With r2SCAN, we obtain for an O atom (bonded to 2 Ga and 1 Zn; 2.81 Å from the defect) at an O vacancy holding one H (charge +1; as H on metal; the missing O was bonded to 1 In and 2 Ga; nearest metals Ga at 1.7 Å, In at 2.2 Å, Ga at 2.5 Å, Zn at 3.0 Å and Ga at 3.5 Å) in amorphous InGaZnO4 of low density (5.53 g/cm³) (remark: not checked against measurements; a learned potential made the glass; without the cell's charged background, about 0.2 eV higher per unit of positive charge; with the core hole its sign may differ) an O 1s BE shift (initial state only) vs. mean O BE of the defect-free film of 0.28 eV and an initial-state O 1s core-level shift (CLS) from the same atom's binding energy in the pristine structure of -0.02 eV.